Computed values

gaseous Ge(O)H⁻, singlet, anion of: hydridooxogermanium by ωB97X-D3(BJ) → ZPE 0.190 eV
gaseous BMe3(AsH3), name: (arsine)trimethylboron by ωB97X-D3(BJ) → ZPE 3.737 eV
gaseous Se(OH)2, name: dihydroxoselenium by ωB97X-D3(BJ) → ZPE 0.779 eV, lowest harmonic vibrational frequency 278 cm^-1, highest harmonic frequency 3843 cm^-1
gaseous SiPhCl2⁺, singlet, cation of: dichloro(phenyl)silicon by ωB97X-D3(BJ) → ZPE 2.629 eV
gaseous AlMe(PH3)⁺, doublet, cation of: methyl(phosphine)aluminium by ωB97X-D3(BJ) → ZPE 1.703 eV
gaseous ZnMe(Me-amd)⁺, doublet, cation of: (N,N'-dimethylacetamidinato)(methyl)zinc by ωB97X-D3(BJ) → ZPE 4.514 eV
gaseous W(CO)2, name: dicarbonyltungsten by ωB97X-D3(BJ) → ZPE 0.438 eV, lowest harmonic vibrational frequency 110 cm^-1, highest harmonic frequency 2049 cm^-1
gaseous Sn(SMe)4⁻, doublet, anion of: tetrakis(methanethiolato)tin by ωB97X-D3(BJ) → ZPE 4.242 eV
gaseous AsH2⁻, singlet, anion of: arsenic dihydride by ωB97X-D3(BJ) → ZPE 0.325 eV
gaseous MnBr3⁻, sextet, anion of: manganese tribromide by ωB97X-D3(BJ) → ZPE 0.059 eV
gaseous Zr(vinyl)Cl3⁺, doublet, cation of: trichloro(vinyl)zirconium by ωB97X-D3(BJ) → ZPE 1.164 eV
gaseous SiH3SiH, name: silylsilylene by ωB97X-D3(BJ) → ZPE 0.842 eV, lowest harmonic vibrational frequency 101 cm^-1, highest harmonic frequency 2235 cm^-1
gaseous TiCl3(OtBu)⁻, doublet, anion of: (tert-butoxo)trichlorotitanium by ωB97X-D3(BJ) → ZPE 3.526 eV
gaseous SiF2(OH)2, name: difluorodihydroxysilane by ωB97X-D3(BJ) → ZPE 0.952 eV, lowest harmonic vibrational frequency 144 cm^-1, highest harmonic frequency 3941 cm^-1
gaseous ZnCl(OEt)⁺, doublet, cation of: chloro(ethoxo)zinc by ωB97X-D3(BJ) → ZPE 1.847 eV
gaseous RhCp(CO)(PH3)⁻, doublet, anion of: carbonyl(cyclopentadienyl)(phosphine)rhodium by ωB97X-D3(BJ) → ZPE 3.169 eV
gaseous Hf(MeCp)2(OMe), name: methoxobis(methylcyclopentadienyl)hafnium by ωB97X-D3(BJ) → ZPE 7.256 eV
gaseous PtCl4⁺, doublet, rearranged, cation of: platinum tetrachloride by ωB97X-D3(BJ) (remark: a ground state's spin is unsure) → ZPE 0.135 eV, lowest harmonic vibrational frequency 50 cm^-1, highest harmonic frequency 572 cm^-1
gaseous MoCpH(CO)2, name: dicarbonyl(cyclopentadienyl)hydridomolybdenum by ωB97X-D3(BJ) (remark: a ground state's spin is unsure) → ZPE 2.986 eV
gaseous SbCl2(OEt)⁻, doublet, anion of: dichloro(ethoxo)antimony by ωB97X-D3(BJ) → ZPE 1.950 eV
gaseous Ni(allyl)2⁻, doublet, anion of: bis(allyl)nickel by ωB97X-D3(BJ) → ZPE 3.700 eV
gaseous BaH2⁻, doublet, anion of: barium dihydride by ωB97X-D3(BJ) → ZPE 0.140 eV
gaseous dmap⁺, singlet, rearranged, cation of: 1-dimethylamino-2-propoxyl radical by ωB97X-D3(BJ) → ZPE 4.725 eV
gaseous Sb(SH)⁺, doublet, cation of: (sulfanyl)antimony by ωB97X-D3(BJ) → ZPE 0.239 eV
gaseous SiFBrI⁻, singlet, anion of: bromofluoroiodosilyl radical by ωB97X-D3(BJ) → ZPE 0.115 eV
gaseous GeCl3(NHMe), name: trichloro(methylamino)germane by ωB97X-D3(BJ) → ZPE 1.617 eV
gaseous TiCl(OH)2, name: chlorodihydroxotitanium by ωB97X-D3(BJ) → ZPE 0.712 eV, lowest harmonic vibrational frequency 102 cm^-1, highest harmonic frequency 3998 cm^-1
gaseous Sb(OH), name: hydroxoantimony by ωB97X-D3(BJ) → ZPE 0.330 eV
gaseous RuCp(CO)⁺, singlet, cation of: carbonyl(cyclopentadienyl)ruthenium by ωB97X-D3(BJ) → ZPE 2.568 eV
gaseous NiH(acac), name: (acetylacetonato)hydridonickel by ωB97X-D3(BJ) → ZPE 3.254 eV
gaseous Hf(NCO)4⁺, doublet, cation of: tetrakis(isocyanato)hafnium by ωB97X-D3(BJ) → ZPE 1.413 eV
gaseous B2Cl4⁺, doublet, cation of: diboron tetrachloride by ωB97X-D3(BJ) → ZPE 0.350 eV, lowest harmonic vibrational frequency 45 cm^-1, highest harmonic frequency 1176 cm^-1